Simulation summary

[r²SCAN+rVV10] AgGeTeS [#8]: interband ε2 (0.5 eV) = 1.8, interband ε2 (0.75 eV) = 6.2, interband ε2 (1 eV) = 8.8, interband ε2 (1.25 eV) = 6.2, interband ε2 (1.5 eV) = 4.2, interband ε2 (2 eV) = 3.5
[r2SCAN] Sc7In [#225]: interband ε2 (3 eV) = 9.4, interband ε2 (5 eV) = 6.3
[r2SCAN] ZrNb2W [#123]: interband ε2 (3 eV) = 18, interband ε2 (5 eV) = 19
[r2SCAN] Ca4PtAg3 [#123]: interband ε2 (3 eV) = 4.1, interband ε2 (5 eV) = 3.5